DFT results

We ran RPBE//rev-vdW-DF2 on RuO3/Ru(0001) (remark: the same calculation in rev-vdW-DF2 missed its lab check on binding energies) and found that its Gibbs free energy change on adsorption (harmonic) at 200 °C and 10 Pa is -2.12 eV, its Gibbs free energy change on adsorption (harmonic) at 300 °C and 10 Pa is -1.84 eV and its Gibbs free energy change on adsorption (harmonic) at 400 °C and 10 Pa is -1.55 eV.
We ran r²SCAN+rVV10 on HCHO adsorbed at the fluorinated (-111) face of monoclinic HfO2, 18.3 F per square nanometre (associative (non-dissociative) adsorption at 0.76 nm⁻²) (remark: the surface is metastable, as it has a lower form; a bond of the surface opens) and found that its length of the shortest adsorbate-to-surface O-Hf bond is 2.29 angstrom, its largest-magnitude change in C-O bond length on adsorption (signed) is 0.018 angstrom and its largest-magnitude change in C-H bond length on adsorption (signed) is -0.013 angstrom.
We ran ωB97M-V//ωB97X-D3(BJ) on the gas-phase dissociation Te(NMe2) → Te + NMe2 (remark: not checked against measurements) and found that its bond dissociation energy at 0 K is 1.83 eV.
We ran r²SCAN+rVV10 on the Mo(CO)6/monoclinic WO3(001) adsorption system, bare surface (associative (non-dissociative) adsorption at 0.92 nm⁻²) and found that its net charge of the adsorbed species by Bader partitioning is 0.02 e and its E_vac(after adsorption) − E_vac(before adsorption) is -0.54 eV.
We ran GGA-PBEsol on wurtzite AlN with Gd on 16.7% of the cation sites (stress-free, one quasi-random Al40Gd8N48 cell, single domain) (remark: not checked against measurements) and found that its piezoelectric coefficient e33 is 1.70 C/m2, its piezoelectric coefficient e31 is -0.72 C/m2, its piezoelectric coefficient e15 is -0.42 C/m2 and its effective piezoelectric stress coefficient e31,f of a clamped film is -1.43 C/m2.
We ran RPBE//rev-vdW-DF2 on the reaction Mo((CH3)3CN)2(N(CH3)2)2(g) + 6 H2(g) → Mo(s) + 2 CH3NCH2(g) + N2(g) + 8 CH4(g) (remark: this method missed its lab check, putting depositions too far uphill) and found that its ZPE-uncorrected reaction energy (electronic energies only) is -4.74 eV, its ΔG at 200 °C with each gas at 1 bar is -7.62 eV, its ΔG at 300 °C with each gas at 1 bar is -8.29 eV and its ΔG at 400 °C with each gas at 1 bar is -8.93 eV.
We ran HSE06 hybrid DFT on the complex formed by a P substitutional on N and the H interstitial in α-gallium nitride (charge 0, spin 1/2, about Cs symmetry, nucleus: Ga with 4 N at 1.95 to 1.97 Å and 1 H at 2.22 Å, 2.22 Å from the atom with the most spin, mean of 2 alike) (remark: this charge is never the stable one; the isotropic part lacks core polarization) and found that its smallest-magnitude principal value of the ⁶⁹Ga hyperfine tensor is -32.6 MHz, its ⁶⁹Ga A-tensor eigenvalue of intermediate magnitude is -47.8 MHz and its largest-magnitude principal value of the ⁶⁹Ga hyperfine tensor is -49.1 MHz.
We ran scalar-relativistic r²SCAN on a two-atom system of uncharged Na and Nb in free space (lowest-energy state found, zero impact parameter, as a function of c.m. collision energy) (remark: not checked against measurements) and found that its distance of closest approach r_0 at E = 1000 eV is 0.4866 angstrom and its distance of closest approach r_0 at E = 3000 eV is 0.3177 angstrom.